Calculated properties

PBE run on Y5La4Ba (P63/mmc), spin-restricted finished: volume per atom = 36 Å^3/atom
r²SCAN run on Sn3CrTi4 (P-31m) finished: volume per atom = 19 Å^3/atom
r2SCAN+rVV10 run on AgK4Br5 (R-3m) finished: mass density = 3.44 g/cm^3, decomposition energy (negative if stable) = 19 meV per atom, cohesion energy = 3.08 eV per atom
r²SCAN run on calcium nitride chloride (Ca2NCl) (R-3m) finished: calculated energy band gap = 2.7 eV
GW (G0W0@r2SCAN) run on TlBiCl6 (C2/m), start: r²SCAN finished: calculated energy band gap = 3.1 eV
r²SCAN run on CdK2O2 (Pbcn) finished: E_f = -1.3 eV per atom
VASP (PBEsol with hybrid band edges) run on crystal of GaSb with zinc doping of 10^20.37 per cm³, thermally annealed at 400 °C following 700 °C growth at anion share 1 under hydrogen at 10^−1 bar finished: log₁₀ of the free-hole density nh in cm⁻³ = 20.36, acceptor ionization energy = 0.0107 eV, base-10 logarithm of the equilibrium solubility in cm⁻³ = 20.52, supersaturation in energy terms = -0.0961 eV
r2SCAN+rVV10 run on Rh3Ac4P (Pm-3m) finished: bulk modulus = 68 GPa, shear modulus of elasticity = 32 GPa, E-modulus = 82 GPa